DFT results

Task: estimate the rev-vdW-DF2 result for the elementary step TaCl2(ads) + H(ads) → TaCl(ads) + HCl(ads) on the Si-terminated (10-12) surface of TaSi2.
Answer: Ta–Cl distance in the transition state, breaking bond 3.35 Å, Cl-H bond length in the transition state (forming bond) 1.48 Å, imaginary frequency of the transition state (magnitude, rigid slab) 221 cm^-1, net adsorbate charge at the transition state from Bader analysis 0.30 e and zero-point vibrational energy correction to the forward reaction barrier -0.08 eV

Task: estimate the rev-vdW-DF2 result for *Al(CH3)3 + *TaCl5 → *Al(CH3)3Cl + *TaCl4 on Al-terminated Al3Ta(110) (remark: further bonds break past the saddle).
Answer: Ta–Cl distance in the transition state, breaking bond 3.25 Å, Al-Cl bond length in the transition state (forming bond) 3.15 Å, imaginary frequency of the transition state (magnitude, rigid slab) 55 cm^-1, net adsorbate charge at the transition state from Bader analysis -3.00 e and zero-point vibrational energy correction to the forward reaction barrier 0.01 eV